Compound	Space group	System	Method	Remark	Result	measured
rhombohedral perovskite LaGaO3	-	at 3 GPa	HSE06	-	change in volume -1.557 %	-
Cs2ScI5	No. 123	+1.5% uniaxial strain along [001], other dimensions held	MS-PBEl	-	mean electron effective mass 3.28 electron masses	-
Co3Ru2Cu2	No. 12	-	MACE-MPA-0 (machine-learned potential)	-	volume 12.1 Å³ per atom	-
VRh	No. 51	-	r2SCAN	-	density of states within about 0.4 eV of the Fermi level 1.074 states/eV per atom; shear modulus (Hill average) 80.56 GPa; Young's modulus (Hill average) 218.4 GPa; Poisson's ratio (Hill average) 0.355; longitudinal speed of sound in a polycrystal 6.134 km/s; transverse speed of sound in a polycrystal 2.906 km/s	-
Ba2Ag4Sn2SeS5Te2	No. 1	-	PBEsol	-	volume 26.8 Å³ per atom	-
AuIn	No. 62	+2.4% uniaxial strain along [100]	r2SCAN	-	longest distance from Au to its first shell of neighbours 2.950 Å; mean transverse strain -1.003 %	-
Cd3HgS3Se	No. 123	-	r2SCAN	-	reflectance at 589 nm 28.77 %; refractive index at 589 nm 3.286; refractive index at 193 nm 1.432; extinction coefficient at 193 nm 1.780	-
Ga3Al5P7As	No. 160	-	HSE06	-	theoretical smallest direct gap 2.709 eV	-
CaSi2	I41/amd	-	PBEsol	-	density 2.662 g/cm³; mean distance to the nearest neighbour 2.547 Å; lattice constant a 4.224 Å; lattice constant c 13.46 Å; mean distance from the Ca site to its 12 nearest neighbours 3.154 Å	density 2.58 g/cm³ (α-ThSi2 type, high-pressure high-temperature synthesised form, X-ray diffraction), a = 4.283, c = 13.53 Å (α-ThSi2 type)
LaLiCdAs2	No. 156	+1.5% biaxial strain in the (0001) plane	LDA	doubtful: the result may owe much to the strain of another method's geometry	mean electron effective mass 0.14 electron masses	-
CuGe2P3	No. 9	-	r2SCAN	-	volume 19.1 Å³ per atom	-
AgAl2S4	P-42m	+0.5% biaxial strain in the (001) plane	HISS	-	density of states within about 0.2 eV of the Fermi level 0.497 states/eV per atom; energy relative to the unstrained cell 0.388 meV/atom; mean in-plane stress, positive in tension 0.446 GPa	-
As4SeO7	P-1	-	B1WC	-	theoretical smallest direct gap 3.640 eV	-
WTe2	No. 187	-	rev-vdW-DF2	-	volume 26.0 Å³ per atom	-
Mg4NiRhPt2Sb4	No. 23	-	r2SCAN	-	theoretical band gap 0.00 eV	-
Sc5GaTe4	No. 87	at 0.5 GPa	HSE06	-	density of states within about 0.2 eV of the Fermi level 0.355 states/eV per atom	-